Simulation summary

When cubic B₁₂Ho (Fm-3m) is calculated with r²SCAN, the number of electrons in occupied 5d states per Ho atom is 1.9, the centre of gravity of the occupied Ho 5d states with respect to the Fermi energy is -4.70 eV, the number of electrons in occupied 2p states per B atom is 2.3 and the centre of gravity of the occupied B 2p states with respect to the Fermi energy is -5.15 eV.